First-principles data

Boltzmann equation in r²SCAN+rVV10 gives BiSb2Te3 in P-3m1 a ratio of coherence conductivity κc to total lattice thermal conductivity κL at room temperature (BTE with the r2SCAN functional) of 10.13 % and a mean relative phonon linewidth at room temperature (BTE, r2SCAN) of 2.25 %. hybrid DFT (HSE06) predicts that RhSb2 in P21/c, No. 14 has a calculated Eg (direct) of 0.27 eV. G₀W₀@r²SCAN predicts that CaGeTe2 in Pm has a fast impact-ionisation onset E_onset (electrons, G0W0) of 4.92 eV, a calculated G0W0 quasiparticle gap used in the ionisation rate calculation of 1.41 eV, an onset energy of fast impact ionization for holes (G0W0) of 3.7 eV and a hot-electron lifetime 15 eV above the conduction band edge (G0W0) of 0.40 fs. DFT (r2SCAN) gives YCu4Zn8 in I4/mmm, No. 139 a net magnetic moment μ of 0.0 μB/atom. DFT (r2SCAN) predicts that a (332) slab of Nb8Tc in I4/mmm, No. 139 has a surface formation energy of 2.6 J/m². hybrid DFT (HSE06) predicts that SrCa2Lu6O12 in P-6 has a calculated Eg (direct) of 4.65 eV. r²SCAN+rVV10 predicts that GaSn2Bi in I-42d, No. 122 has a compression modulus of 44 GPa. PBEsol, harmonic gives SrCu4As2 in R-3m, No. 166 a minimum PBEsol ω_opt at Γ (< 0 if imaginary) of 62 1/cm, a highest Γ-point phonon frequency without LO-TO splitting (PBEsol) of 209 1/cm, a PBEsol-calculated frequency of the lowest-lying cell-doubling phonon (negative for an unstable mode) of -42 1/cm, a most negative imaginary-mode wavenumber calculated with the PBEsol functional (0 if none) of -42 1/cm and a PBEsol highest phonon frequency ω_max of 226 1/cm.